DFT results

## amorphous indium-zinc oxide (2:1 In:Zn), O atom (bonded to 3 In and 1 Zn; 3.04 Å from the defect) at an O vacancy holding one H (charge +1; as H on metal; the missing O was bonded to 3 In and 1 Zn; nearest metals In at 2.3 Å, In at 2.4 Å, In at 2.4 Å, Zn at 2.7 Å and In at 2.9 Å)
HSE06 on r2SCAN geometries results
remark: such values missed their lab check; a learned potential made the glass; the structure isn't a minimum in HSE06; includes a lasting rearrangement of the glass
NQCC C_Q for ¹⁷O: -1.47 MHz

## amorphous In-Ga oxide (In:Ga = 1:5), O atom (bonded to 3 Ga at 1.82 to 1.97 Å) (the lower in coupling of 2 such), defect-free, quenched sample 7
HSE06 on r2SCAN geometries results
remark: such values missed their lab check; a learned potential made the glass; the sign means little, as η is near 1
NQCC C_Q for ¹⁷O: -5.39 MHz